First-principles data

formula & symmetry & method & modulus of elasticity in shear [GPa] & Young's modulus (Y) [GPa] & Poisson coefficient & density ρ [g/cm3] & bulk modulus [GPa] & Ranganathan–Ostoja-Starzewski anisotropy index \\
\hline
Sr$_3$PdPt$_6$B$_2$ & R$\bar{3}$m, rhombohedral & DFT-r2SCAN & 60.3 & 157 & 0.30 & 12.4 & 131 & 0.42 \\